Calculated properties

compound  functional  valence band step from the substrate to the film [eV]  conduction band step from the substrate to the film [eV]
hexagonal BN(0001)/cubic GaP(110) interface  r²SCAN+rVV10 with HSE06 band edges  -1.30  2.01
cubic TiCoSb(100)/cubic Si(100) interface  r²SCAN+rVV10 with HSE06 band edges  -0.43  -0.15